r²SCAN run on CsFe₂Cl₈ in #12 finished: mean local plus induced spin moment per Fe atom = 4.48 μ_B
r²SCAN run on PdCuSb₄ in #14 finished: imaginary dielectric function ε2 (interband only) at 3 eV = 16, imaginary dielectric function ε2 (interband only) at 5 eV = 4.8